Computed values

Within PBE, stishovite (SiO2) (space group P42/mnm) is found to have an energy relative to the P3221 structure of 185.7 meV/atom.
HgTe (space group P63/mmc) was studied in PET-MAD-S 1.6 (machine-learned potential), where its energy relative to the P3221 structure equals 98.73 meV/atom.
Within PBEsol, α-quartz germanium dioxide is found to have an energy relative to the P3221 structure of 0.00 meV/atom.
trigonal Se (space group P3121) was studied in r²SCAN+D3(BJ), where its energy relative to the P3221 structure equals 0.00 meV/atom.